First-principles data

- methyl-terminated amorphous SiO<sub>2</sub> with residual OH (2.8 Si-CH<sub>3</sub> and 1.4 OH per nm²), a model of SiOCH, reaction O-H* + Ru(EtCp)2 → O-Ru(EtCp)* + EtCpH (Ru(EtCp)2 = bis(ethylcyclopentadienyl)ruthenium) at a full inhibitor layer of (dimethylamino)trimethylsilane (bound by SiMe3(NMe2) + H* → SiC3H9* + C2H7N; 0.7 per nm²), in-plane cell area 1.45 nm², pressure of the gas 10 Pa: transition-state theory on HSE06-D3(BJ)//r2SCAN+rVV10 (remark: not checked against measurements; one patch of a glass that a learned potential made; the slab may have a lower form; with estimated vibrations) log10 of the net rate per site in s⁻¹ at 150 °C, ignoring competing reactions -24.8, log10 of the net rate per site in s⁻¹ at 250 °C, ignoring competing reactions -19.5, log10 of the net rate per site in s⁻¹ at 350 °C, ignoring competing reactions -16.2
- β-Si<sub>3</sub>N<sub>4</sub>(0001) with 6.0 × 10¹⁴ cm⁻² OH and 6.0 × 10¹⁴ cm⁻² NH, reaction N-H* + Hf(NO3)4 → N-Hf(NO3)3* + HNO3, in-plane cell area 1.50 nm², pressure of the gas 10 Pa: transition-state theory on r2SCAN+rVV10 (remark: this method missed its lab check on sticking probabilities; includes a surface proton's move; other bonds change too; the slab has a lower form; with estimated vibrations) log10 of the net rate per site in s⁻¹ at 150 °C, ignoring competing reactions -15.3, log10 of the net rate per site in s⁻¹ at 250 °C, ignoring competing reactions -10.1, log10 of the net rate per site in s⁻¹ at 350 °C, ignoring competing reactions -7.7, log10 of the net rate per site in s⁻¹ at 450 °C, ignoring competing reactions -7.0
- bare Ru(0001), reaction Hf(OtBu)4 → C16H35HfO4* + H* (by C-H scission; Hf(OtBu)4 = tetrakis(tert-butoxo)hafnium) at a full inhibitor layer of acetylacetone (enol) (bound by Hacac → C5H7O2* + ½ H2; 2.5 per nm²), 1.57 nm² cell, gas at 10 Pa: transition-state theory on optB88-vdW//r2SCAN+rVV10 (remark: not checked against measurements; assumes that the H is carried off; the inhibitors move aside, over an unknown barrier; with estimated vibrations) log10 of the net rate per site in s⁻¹ at 150 °C, ignoring competing reactions -11.8, log10 of the net rate per site in s⁻¹ at 250 °C, ignoring competing reactions -10.5, log10 of the net rate per site in s⁻¹ at 350 °C, ignoring competing reactions -9.7